Compound; Symmetry; Case; Functional; DOS within ~0.2 eV of EF [states/eV per atom]
Y2SiSe; R-3m; (11-20) surface, 10.1 Å film; HSE06 hybrid DFT; 0.408